Calculated properties

Y-Ir-Zn compound Y₂Ir₂Zn₃ in No. 12 by DFT (r2SCAN) -> volume-normalised absorption cross-section of a small spherical particle in water over 400–700 nm 20 μm²/μm³, volume-normalised absorption cross-section of a small spherical particle in water over 700–1350 nm 5.2 μm²/μm³
Rb2Ag2ZrSe4 in C222 by r²SCAN+rVV10 shifted to the HSE06 gap -> direct absorption onset at α = 1 μm⁻¹ 2.97 eV, calculated absorption onset energy minus bandgap 0.41 eV, direct absorption onset at α = 10 μm⁻¹ 3.35 eV, 589 nm absorption coefficient due to k-conserving transitions 0.00 per μm, ideal solar cell efficiency for a 0.5 μm thick absorber with direct absorption only 4.4 %
ordered Ba₀.₅Sr₀.₅Bi₂ in No. 6 by r²SCAN+rVV10 -> mean Ba Bader volume 28.9 Å3, mean Sr Bader volume 21.1 Å3, mean Bi Bader volume 41.0 Å3
Ti-Rh-Zn compound Ti₅Rh₄Zn in No. 123 by DFT (r2SCAN) -> Ti 3d orbital occupancy per atom 2.8, DOS-weighted average of E − EF over occupied Ti 3d states -2.53 eV, Rh 4d orbital occupancy per atom 8.3, DOS-weighted average of E − EF over occupied Rh 4d states -3.59 eV, Zn 3d orbital occupancy per atom 9.9, DOS-weighted average of E − EF over occupied Zn 3d states -7.56 eV
La2AuN in Pnma by r²SCAN+rVV10 -> total DOS at the Fermi energy calculated with SOC 0.42 per eV per atom
CsTlPaBr6 in P-31c by r²SCAN+rVV10 -> me* (∥ ab) 11 m₀, electron effective mass along the c axis 13 m₀
potassium copper titanium chloride (KCu₂TiCl₈) in No. 2 by r²SCAN+U+rVV10 -> ΔEf -1.38 eV per atom
C₁₂H₂₆S₂ in No. 2 by r²SCAN+rVV10 -> bulk-to-shear modulus ratio 1.83, longitudinal sound velocity 4.45 km s⁻¹, transverse elastic wave velocity vt 2.50 km s⁻¹, vm 2.78 km s⁻¹, characteristic Debye temperature Θ 416 K, κ_min 1.3 W/m·K
β-Sn₂P₂O₇ in No. 2 by r²SCAN shifted to the HSE06 gap -> long-wavelength limit of the optical refractive index n∞ 1.80, electronic dielectric constant 3.24, refractive index n (λ = 589 nm) 1.84, birefringence Δn at long wavelengths 0.048, birefringence Δn at 589 nm 0.056, Abbe number 29
manganese iron phosphide (MnFeP₂) in No. 31 by DFT (r2SCAN) (remark: metallic, and in good metals electrons carry most of the heat) -> bulk-to-shear modulus ratio 0.93, longitudinal sound velocity 6.34 km s⁻¹, transverse elastic wave velocity vt 4.22 km s⁻¹, vm 4.61 km s⁻¹, characteristic Debye temperature Θ 597 K, κ_min 1.6 W/m·K
rubidium thallium aluminum arsenide (Rb₂TlAlAs₂) in No. 72 by r²SCAN+rVV10 -> Rb 4p orbital occupancy per atom 6.0, centroid of the occupied Rb 4p PDOS (E_VBM = 0) -12.53 eV, Tl 6s orbital occupancy per atom 1.8, centroid of the occupied Tl 6s PDOS (E_VBM = 0) -5.64 eV, Tl 6p orbital occupancy per atom 1.4, Al 3p orbital occupancy per atom 1.8
CoSO₄ in No. 216 by r²SCAN+U -> electron DOS mass mde 8.2 m₀, 300 K effective density of conduction-band states NC 5.9e+20 per cm³, E(next same-spin CB) − E(lowest CB) 0.00 eV, effective mass (holes) 3.2 m₀, density of states effective mass of holes 3.6 m₀, effective density of states in the valence band at 300 K 1.7e+20 per cm³